{"formula": "CuNiO2", "sg": "C2/m", "xc": "DFT-r2SCAN", "remark": "doubtful", "largest spin moment on one atom [μB]": 1.555}
{"formula": "PdNi4AlP", "sg": "P4/mmm", "xc": "PBEsol+DMFT", "calculated band gap [eV]": 0.00}
{"formula": "CdAl₄As₄S", "sg": "R3m, rhombohedral", "case": "biaxially strained by -1% in the (101̄0) plane", "xc": "DFT-r2SCAN", "static dielectric constant": 10.0}
{"formula": "Cu₂GaBS₄", "sg": "I4̄2m, tetragonal", "xc": "DFT-PBEsol", "remark": "doubtful", "mean electronic relative permittivity": 8.833, "long-wavelength refractive index (mean over directions)": 2.972}
{"formula": "Tl2ZnGeS4", "sg": "I-42m", "xc": "AM05", "volume [Å³ per atom]": 23.4}
{"formula": "AgZnSn", "sg": "F4̄3m, cubic", "xc": "DFT-PBEsol", "bulk modulus [GPa]": 71}
{"formula": "Rb2Au2SeS", "sg": "Amm2", "xc": "r2SCAN50", "calculated band gap [eV]": 5.21}
{"formula": "Al₂Nb₄MoW₅", "sg": "Cm, monoclinic", "xc": "DFT-PBEsol", "mean distance from Mo to its 8 nearest neighbours [Å]": 2.762, "mean distance from W to its 8 nearest neighbours [Å]": 2.754}